compound  space group  case  theory  remark  result
Ru3Sc4Si  -  (110)-oriented film, about 9 Å thick (on the ordered crystal's own axes)  HSE06  -  density of states within about 0.2 eV of the Fermi level 0.536 states/eV per atom
PbO2  -  (010) film, about 15 Å thick, with Se for the outermost O  HSE06  -  density of states within about 0.2 eV of the Fermi level 0.090 states/eV per atom
GaAl2N2P  P3m1  -  BEEF-vdW  -  density of states within about 0.2 eV of the Fermi level 0.067 states/eV per atom
AgBi2Ni  #164  (10-10)-oriented surface, 11.1 Å film  HSE06  -  density of states within about 0.2 eV of the Fermi level 0.337 states/eV per atom
Cd2HgO3  #166  (10-10)-oriented surface, 4.9 Å film  PBEsol  -  density of states within about 0.2 eV of the Fermi level 0.347 states/eV per atom
Ra2YMoO6  Fm-3m  -  HISS  -  density of states within about 0.2 eV of the Fermi level 0.356 states/eV per atom
TaWGe  P-62m  -  v2-sregTM  -  density of states within about 0.2 eV of the Fermi level 0.328 states/eV per atom
Rh2Ni  Pmmn  (001) surface, 15.5 Å film  r2SCAN+rVV10  -  density of states within about 0.2 eV of the Fermi level 1.200 states/eV per atom; spin polarisation near the Fermi level -7.98 %; largest spin moment on one atom 0.929 μB
Ga3Rh2Ru  #123  (110)-oriented surface, 8.5 Å film  r2SCAN  -  density of states within about 0.2 eV of the Fermi level 0.506 states/eV per atom
CGa2La2Ru2  -  (100)-oriented film, about 13 Å thick (on the ordered crystal's own axes), with Si for the outermost Ga  HSE12s+SOC  -  density of states within about 0.2 eV of the Fermi level 0.570 states/eV per atom
Au2HfZn  #225  (110)-oriented surface, 9.2 Å film  r2SCAN+SOC  -  density of states within about 0.2 eV of the Fermi level 0.524 states/eV per atom
Hf2CoNi6  -  (001) film, about 12 Å thick (on the ordered crystal's own axes), with Ru for the outermost Ni  r2SCAN  -  density of states within about 0.2 eV of the Fermi level 1.003 states/eV per atom
VMo  Pm-3m  (110) surface, 10.7 Å film  HISS+SOC  -  density of states within about 0.2 eV of the Fermi level 0.588 states/eV per atom
GeSi2Ti6  #189  (10-10)-oriented surface, 17.8 Å film  PBEsol  -  density of states within about 0.2 eV of the Fermi level 0.867 states/eV per atom
C2Nb4PSn  #187  (11-20)-oriented surface, 4.9 Å film  HSE06  -  density of states within about 0.2 eV of the Fermi level 0.404 states/eV per atom
PS2Ti2  #166  -  WC  -  density of states within about 0.2 eV of the Fermi level 0.483 states/eV per atom
LaYAl2  P4/mmm  -  MS1  -  density of states within about 0.2 eV of the Fermi level 0.380 states/eV per atom; mean Fermi velocity 4.975 10⁵ m/s
Cs2H6NaSc  -  (110)-oriented film, about 9 Å thick, with I for the outermost H  mBEEF  -  density of states within about 0.2 eV of the Fermi level 0.344 states/eV per atom
Au2In3PtY3  #189  (10-10)-oriented surface, 6.6 Å film  r2SCAN  doubtful  density of states within about 0.2 eV of the Fermi level 0.994 states/eV per atom
LaYAgZn  F-43m  (110) surface, 10.3 Å film  HSEsol  -  density of states within about 0.2 eV of the Fermi level 0.659 states/eV per atom
Nb3Si2  #127  (100)-oriented surface, 16.8 Å film  LDA  -  density of states within about 0.2 eV of the Fermi level 0.670 states/eV per atom
MoNi2Zn  -  (110)-oriented film, about 7 Å thick, with W for the outermost Mo  vdW-DF-cx  -  density of states within about 0.2 eV of the Fermi level 0.689 states/eV per atom
Ru4RhAl5  -  (110) film, about 9 Å thick ({310} on the underlying cubic axes)  HSE12s+SOC  -  density of states within about 0.2 eV of the Fermi level 0.442 states/eV per atom
MoCoGe  Pnma  (001) surface, 13.9 Å film  HSE06  -  density of states within about 0.2 eV of the Fermi level 0.509 states/eV per atom